{"compound": "gas-phase ion-pair formation e⁻ + Si(GeH3)(NMe2)3 → Si(NMe2)3⁺ + GeH3⁻ + e⁻", "method": "r2SCAN-D4//ωB97X-D3(BJ)", "remark": "not checked against measurements", "0 K thermochemical limit for the reaction [eV]": 6.41}
{"compound": "ZnO", "system": "Bi_Zn, charge +2, spin 1/2, about C3v symmetry, nucleus: O with 4 Zn at 1.98 to 2.07 Å, 3.16 Å from the atom with the most spin", "method": "DD-PBE0 on HSE06 geometries", "¹⁷O Fermi contact term [MHz]": -2.92, "¹⁷O dipolar hyperfine coupling T (A∥ = a_iso + 2T) [MHz]": -2.27, "nuclear quadrupole coupling constant of ¹⁷O [MHz]": 0.21, "Voronoi spin population of the atom [electrons]": 0.011}
{"compound": "otherwise clean InP(111)A-2×2", "system": "reaction CH3* + H* → CH4(g) (recombinative desorption) at two bonded surface atoms (In-CH3 and P-H), 1.80 nm² cell", "method": "transition-state theory on rev-vdW-DF2//r2SCAN+rVV10", "remark": "r2SCAN+rVV10 missed its lab check on barriers; a higher saddle may lie on the way", "log10(k/s⁻¹) at 400 °C": 1.6, "log10(k/s⁻¹) at 550 °C": 3.7, "log10(k/s⁻¹) at 700 °C": 5.2}
{"compound": "HCOOH* → COOH* + H* on ethylbenzene-precovered Ru(10-15) (1.8 molecules/nm²)", "system": "1.69 nm² cell, PhEt: ethylbenzene", "method": "harmonic transition-state theory on optB88-vdW//rev-vdW-DF2", "remark": "the same calculation in rev-vdW-DF2 missed its lab check on clean surfaces' barriers; an adsorbed state may be short-lived; the saddle is mainly another motion than the bond's breaking", "log10 k_fwd (s⁻¹) at 200 °C": 11.6, "log10 k_fwd (s⁻¹) at 300 °C": 11.8, "log10 k_fwd (s⁻¹) at 400 °C": 12.0}